Computed values

crystal & space group & functional & result \\
\hline
orthorhombic C2H3N3O5SZn2 & Pnma & r²SCAN+rVV10 & electrons per atom (filled shells, N 2p) 3.7; band centre from the valence band top (filled shells, N 2p) -4.53 eV; electrons per atom (filled shells, H 1s) 0.6; band centre from the valence band top (filled shells, H 1s) -6.70 eV; electrons per atom (filled shells, S 3p) 1.2; band centre from the valence band top (filled shells, S 3p) -6.54 eV \\
monoclinic YIrF7 & P2_1/c & DFT (r2SCAN) & electrons per atom (filled shells, Y 4d) 0.9; band centre from the valence band top (filled shells, Y 4d) -5.02 eV; electrons per atom (filled shells, Ir 5d) 6.4; band centre from the valence band top (filled shells, Ir 5d) -3.19 eV; electrons per atom (filled shells, F 2p) 5.5; band centre from the valence band top (filled shells, F 2p) -4.44 eV \\